Calculated properties

Crystal & Symmetry & System & Method & Remark & Result \\
\hline
Al4PAs2Sb & Pmm2, No. 25 & +2.4% strain along [100], no Poisson relaxation & DFT (PBEsol) & - & lowest optical phonon at the zone centre (negative if imaginary) 68.06 cm⁻¹ \\
SnSi7 (tin silicide) & P-43m, No. 215 & +1% biaxial (001) strain at constant perpendicular cell length & GFN1-xTB (tight binding) & - & lowest optical phonon at the zone centre (negative if imaginary) 76.92 cm⁻¹ \\
Sc3AlN4 (scandium aluminum nitride) & Pmmm, No. 47 & -0.75% (100) biaxial strain & DFT (PBEsol) & - & lowest optical phonon at the zone centre (negative if imaginary) 154.5 cm⁻¹ \\
trigonal Se & P3_121, No. 152 & - & DFT (LDA) & doubtful: it relaxed to a cell whose proportions differ from the given one's by over 8% & lowest optical phonon at the zone centre (negative if imaginary) 137.9 cm⁻¹ \\
HfMo3O8 (hafnium molybdenum oxide) & Immm, No. 71 & - & SevenNet-l3i5 (machine-learned potential) & - & lowest optical phonon at the zone centre (negative if imaginary) -111.5 cm⁻¹ \\
intermetallic Ti3Cu2Ag & Pmmn, No. 59 & - & MACE-MPA-0 (machine-learned potential) & - & lowest optical phonon at the zone centre (negative if imaginary) 82.09 cm⁻¹ \\
Zn2SSe & P3m1, No. 156 & - & DFT (PBEsol) & - & lowest optical phonon at the zone centre (negative if imaginary) 30.52 cm⁻¹; mean electronic relative permittivity 6.707; long-wavelength refractive index (mean over directions) 2.590 \\
hcp Ag & P63/mmc & -2% biaxial strain in the (0001) plane & SCC-DFTB (tight binding) & - & lowest optical phonon at the zone centre (negative if imaginary) 38.82 cm⁻¹ \\
sulvanite-type Cu3VTe4 & P-43m & - & DFT (PBEsol) & - & lowest optical phonon at the zone centre (negative if imaginary) 60.90 cm⁻¹ \\
CoNi7Si4 (cobalt nickel silicide) & P-3m1, No. 164 & - & PET-OMat-S (machine-learned potential) & - & lowest optical phonon at the zone centre (negative if imaginary) 78.92 cm⁻¹ \\
CrNbCSi & R3m, No. 160 & - & MACE-MPA-0 (machine-learned potential) & - & lowest optical phonon at the zone centre (negative if imaginary) 158.1 cm⁻¹ \\
ScInO3 (scandium indium oxide) & R3c, No. 161 & -1% (10-10) biaxial strain & DFT (PBEsol) & - & lowest optical phonon at the zone centre (negative if imaginary) 141.1 cm⁻¹ \\
BiCuSeO & P4/nmm & at 8 GPa & PET-OMat-S+D3(BJ) (machine-learned potential) & - & lowest optical phonon at the zone centre (negative if imaginary) 69.04 cm⁻¹ \\
Sr2PdO3 (strontium palladium oxide) & Immm, No. 71 & +1.2% (001) biaxial strain & DFT (r2SCAN) & - & lowest optical phonon at the zone centre (negative if imaginary) -56.06 cm⁻¹ \\
ScGaO3 (scandium gallium oxide) & Cm, No. 8 & lattice parameters set to InGaO3 values & DFT (r2SCAN) & - & lowest optical phonon at the zone centre (negative if imaginary) 60.96 cm⁻¹ \\
CoWSi2 (cobalt tungsten silicide) & P4/mmm, No. 123 & - & PET-OMat-S (machine-learned potential) & - & lowest optical phonon at the zone centre (negative if imaginary) 63.90 cm⁻¹ \\